Simulation summary

Calculations on a Ge_N center in beta-Si3N4 (N site in a shell of 3 Si, mean radius 1.74 Å, charge states +3 and +2 with net moments of 0 μB and 1 μB respectively, the +2 state being metastable) with DFT-HSE06 (remark: it has rearranged away from the named sites; one charge is never the lowest (negative U); such barriers missed their lab check, and real ones can be far lower) yield a classical barrier to hole trapping by the defect in charge state +2, from configuration-coordinate curves of 0.00 eV and a Marcus activation energy for hole capture by the defect in charge state +2 of 0.00 eV.
Calculations on CuAl2 [I4/mcm] (stoichiometric crystal) with PBEsol + transition-state theory with r2SCAN vibrations (remark: the same calculation in r2SCAN missed its lab check on diffusion in compounds; a lower path may exist) yield an Arrhenius activation energy of the basal-plane mass-transport diffusion coefficient of Al (not the tracer coefficient) at 300 °C of 1.89 eV, a log10 of the mass-transport (not tracer) diffusion coefficient of Al in cm²/s at 100 °C in the basal plane of -27.1, a log10 of the mass-transport (not tracer) diffusion coefficient of Al in cm²/s at 300 °C in the basal plane of -18.2 and a log10 of the mass-transport (not tracer) diffusion coefficient of Al in cm²/s at 400 °C in the basal plane of -15.7.